Simulation summary

* O vacancy with one H inside, in amorphous InYO (cation ratio In:Y = 5:1), avg. over sites: HSE06 (remark: a learned potential made the glass; not checked against measurements) ΔE$_r$ per H, empty vacancy (charge 0) + H$_2$(g) → filled vacancy (charge +1), Fermi level at the conduction-band minimum, negative = exothermic -0.38 eV, ΔE$_r$ per H, empty vacancy (charge +2) + H$_2$(g) → filled vacancy (charge +1), Fermi level at the conduction-band minimum, negative = exothermic -0.11 eV